Ta3AsP2 (No. 187) by GGA-PBEsol (remark: doubtful) → resistivity ρ at 300 K 20.6 μΩ·cm
Hf3InB (No. 221) by GGA-PBEsol (remark: doubtful: two programs disagree under PBEsol) → resistivity ρ at 300 K 49.3 μΩ·cm
NbV3CN3 (No. 156) by r²SCAN → resistivity ρ at 300 K 29.8 μΩ·cm
TiRh2Al (No. 139) by GGA-PBEsol → resistivity ρ at 300 K 28.2 μΩ·cm